Simulation summary

According to HSE06, Mn substituting for Rh in NbRh in P4/mmm (1 in 16) (remark: doubtful) has a substitution energy of 1.23 eV.
At the r2SCAN+rVV10 level, an Y dopant on a Ba site (site 1 of 2) in Ba1 O3 Ti1 in C2221, No. 20 (substitution level 1/6) shows a substitution energy of 0.25 eV.
According to r2SCAN, an Au dopant on a Pd site in Ga1 Pd1 Rh1 in I4mm, No. 107 (substitution level 1/9) has a substitution energy of 0.51 eV.
According to r2SCAN, a Sn dopant on a Bi site in Ag4 Bi1 Sb1 in F-43m, No. 216 (substitution level 1/4) (remark: doubtful) has a substitution energy of -0.07 eV.
According to HSE06, a Pb dopant on a Ga site (next to 1 As, 2 P and 1 Sb) in As1 Ga3 P1 Sb1 in Pmn21, No. 31 (substitution level 1/12) (remark: doubtful: it includes the strain energy of another functional's geometry) has a substitution energy of 1.86 eV.
At the PBEsol level, a Sb dopant on a Sn site (site 3 of 5) in ordered Si0.5Sn0.5 in C2, No. 5 (substitution level 1/15) (remark: doubtful) shows a substitution energy of 0.43 eV.
According to HSE06, an As dopant on a Ge site (site 1 of 3) in ordered Si0.5Ge0.5 in P-6m2, No. 187 (substitution level 1/24) (remark: doubtful: it includes the strain energy of another functional's geometry) has a substitution energy of 0.57 eV.
According to PBEsol, a La dopant on a Nb site in δ′-NbN (substitution level 1/18) has a substitution energy of 2.10 eV.
At the PET-OMat-S (machine-learned potential) level, Fe substituting for Rh in LiRhGa2 in Fm-3m (1 in 8) shows a substitution energy of 1.47 eV.
According to BEEF-vdW, an In dopant on a Hg site (9-fold site) in Ca5 Hg3 in Fmmm, No. 69 (substitution level 1/12) (remark: doubtful: it includes the strain energy of another functional's geometry) has a substitution energy of 0.09 eV.
According to PET-OMat-S (machine-learned potential), an In dopant on a Ga site in Ga1 Mn1 Rh6 in Pmmm, No. 47 (substitution level 1/4) has a substitution energy of 0.80 eV.
According to PBEsol, a Pd dopant on an Ag site (next to 4 Ag and 8 Al) in Ag3 Al5 in P-4m2, No. 115 (substitution level 1/12) has a substitution energy of -1.40 eV.
According to HSE06, W substituting for Zr (site 1 of 2) in HfZr4C5 in C2/m (1 in 12) (remark: doubtful) has a substitution energy of 1.86 eV.
According to LDA, Ga substituting for Al in Ca3Al3Si2NbO14 in P321 (1 in 6) (remark: doubtful: it includes the strain energy of another functional's geometry) has a substitution energy of 3.12 eV.
According to PBEsol, a Sr dopant on an In site in Ag1 In1 Se2 in R-3m, No. 166 (substitution level 1/7) has a substitution energy of -2.54 eV.
According to LDA, an As dopant on a S site (site 4 of 4) in Cd1 S4 Te2 Zn5 in P3m1, No. 156 (substitution level 1/16) (remark: doubtful: it includes the strain energy of another functional's geometry) has a substitution energy of 2.17 eV.
According to r2SCAN+rVV10+SOC, a Zn dopant on an In site in ordered In0.5Ga1.5NSb in C2, No. 5 (substitution level 1/4) (remark: doubtful: it includes the strain energy of another functional's geometry) has a substitution energy of 0.34 eV.
According to vdW-DF3-opt2, Cd substituting for Sc in BaSc2Te4 in Cmcm (1 in 8) (remark: doubtful: it includes the strain energy of another functional's geometry) has a substitution energy of 3.01 eV.
According to SCAN+rVV10, a Br dopant on a Se site (site 3 of 4) in Ru1 Se4 W2 in P-1, No. 2 (substitution level 1/16) (remark: doubtful: it includes the strain energy of another functional's geometry) has a substitution energy of 0.56 eV.
According to PBEsol, a P dopant on a S site in Nb4 S2 Se2 Ta1 in C2/m, No. 12 (substitution level 1/6) has a substitution energy of 0.14 eV.
At the MS1 level, Cd substituting for Tl in Tl2Pt2O7 in Fd-3m (1 in 8) (remark: doubtful: it includes the strain energy of another functional's geometry) shows a substitution energy of -0.15 eV.
At the MACE-MPA-0 (machine-learned potential) level, a Ni dopant on a Mo site in gamma-MoC (substitution level 1/18) shows a substitution energy of 2.29 eV.
According to r2SCAN+rVV10, an I dopant on a Te site in Ag1 Ni2 Te3 in P-3m1, No. 164 (substitution level 1/18) (remark: doubtful: it includes the strain energy of another functional's geometry) has a substitution energy of -0.11 eV.
At the MS-B86bl level, Ca substituting for Sn in Cu2ZnSnSe4 in I-42m (1 in 4) (remark: doubtful: it includes the strain energy of another functional's geometry) shows a substitution energy of -1.61 eV.
According to MACE-MPA-0 (machine-learned potential), In substituting for Cd (next to 4 Te) in Mg2Cd2SeTe3 in R3m (1 in 8) has a substitution energy of 0.70 eV.
According to MACE-MPA-0 (machine-learned potential), a Sb dopant on a Hg site in Ag1 Al1 Hg2 S4 in I-42m, No. 121 (substitution level 1/8) has a substitution energy of 1.11 eV.
At the PBEsol level, an As dopant on a Te site (site 3 of 4) in Mg1 S3 Te4 Zn6 in Cm, No. 8 (substitution level 1/12) (remark: doubtful) shows a substitution energy of 1.06 eV.
At the r2SCAN level, a Pb dopant on a Ga site (next to 3 As and 1 P) in ordered In0.25Ga0.75P0.25As0.75 in Pmm2, No. 25 (substitution level 1/12) shows a substitution energy of 1.86 eV.
According to OFR2, Sn substituting for Sc in NiAs-type ScTe in P63/mmc (1 in 24) (remark: doubtful: it includes the strain energy of another functional's geometry) has a substitution energy of 2.93 eV.
At the PBEsol level, a Pb dopant on a Bi site in Al2 Bi1 La1 O6 in R32, No. 155 (substitution level 1/4) shows a substitution energy of 1.21 eV.
At the r2SCAN+rVV10 level, Ni substituting for Rh in Mg2RhSn in P63/mmc (1 in 8) shows a substitution energy of 0.81 eV.
According to HSE06, Fe substituting for Ni in Co2NiB in C2 (1 in 8) (remark: doubtful: it includes the strain energy of another functional's geometry) has a substitution energy of -0.15 eV.